DFT results

When I6K5NaO18 (P3) is calculated with G0W0 with spin-orbit coupling, the calculated E_gap is 5.08 eV.

When Ag2I3Li (Imm2) is calculated with HSE, the calculated E_gap is 3.22 eV.

We ran r²SCAN on CuO4Tc (Fd-3m) and found that its calculated E_gap is 1.52 eV.

When Ag2O7Sb2 (R-3m) is calculated with r²SCAN, the calculated E_gap is 0.00 eV.

When MoAs2 (molybdenum diarsenide) (C2/m) is calculated with r²SCAN, the calculated E_gap is 0.00 eV. Experiment gives it a band gap of 0 eV (a metal, no gap).

When BiO2Tl (C2/c) is calculated with HSE, the calculated E_gap is 1.76 eV.

We ran HSE on HgK2O2 (I4/mmm) and found that its calculated E_gap is 3.37 eV.

We ran r²SCAN on N8Ti7 (Cmmm) and found that its calculated E_gap is 0.00 eV.